Computed values

beta-silicon nitride, B–vacancy defect pair (BSi–VN), charge +1, spin 1/2, on the N site with 3 Si at a mean 1.73 Å, about Cs symmetry, nucleus: N with 3 Si at 1.70 to 1.76 Å, 1.7 Å from the atom with the most spin, mean of 2 alike; HSE (remark: this charge is never the stable one); isotropic ¹⁴N hyperfine coupling a 6.57 MHz; axial ¹⁴N hyperfine coupling b (A∥ = a + 2b) 1.46 MHz; quadrupole coupling eQVzz/h of ¹⁴N -2.30 MHz; field-gradient asymmetry η 0.29; net spin on the atom (in its Voronoi cell) 0.026 electrons; net s spin on the atom (in its PAW sphere) 0.002 electrons
α-gallium nitride, Mn substituting for Ga (MnGa), charge 0, spin 2, about C3v symmetry, nucleus: N with 1 Mn at 1.91 Å and 3 Ga at 1.97 to 1.98 Å, 1.91 Å from the atom with the most spin; HSE; isotropic ¹⁴N hyperfine coupling a -4.04 MHz; axial ¹⁴N hyperfine coupling b (A∥ = a + 2b) -1.85 MHz; quadrupole coupling eQVzz/h of ¹⁴N 0.96 MHz; field-gradient asymmetry η 0.00; net spin on the atom (in its Voronoi cell) -0.095 electrons; net s spin on the atom (in its PAW sphere) -0.008 electrons
wurtzite aluminum nitride, C–vacancy defect pair (CN–VN), charge -1, spin 1/2, about Cs symmetry, nucleus: N with 4 Al at 1.86 to 1.91 Å, 1.9 Å from the atom with the most spin, mean of 2 alike; HSE; isotropic ¹⁴N hyperfine coupling a 14.4 MHz; axial ¹⁴N hyperfine coupling b (A∥ = a + 2b) 1.45 MHz; net spin on the atom (in its Voronoi cell) 0.035 electrons; net s spin on the atom (in its PAW sphere) 0.005 electrons; net p spin on the atom (in its PAW sphere) 0.018 electrons
sinoite (disilicon dinitride oxide), vacancy–vacancy defect pair (VO–VO), charge +1, spin 1/2, about Cs symmetry, nucleus: N with 3 Si at 1.69 to 1.75 Å, 1.69 Å from the atom with the most spin, mean of 2 alike; DD-PBE0 on HSE06 geometries (remark: this charge is never the stable one); isotropic ¹⁴N hyperfine coupling a 12.1 MHz; axial ¹⁴N hyperfine coupling b (A∥ = a + 2b) 2.78 MHz; quadrupole coupling eQVzz/h of ¹⁴N -1.95 MHz; net spin on the atom (in its Voronoi cell) 0.052 electrons